Calculated properties

| formula | space group | method | shear modulus (Hill average) [GPa] | Young's modulus (Hill average) [GPa] | elastic constant C11 [GPa] | elastic constant C12 [GPa] | elastic constant C13 [GPa] | elastic constant C33 [GPa] |
|---|---|---|---|---|---|---|---|---|
| NiAuPd2In2 | P3m1, #156 | SevenNet-0 (machine-learned potential) | 11.57 | 33.68 | 153.9 | 125.5 | 98.16 | 182.2 |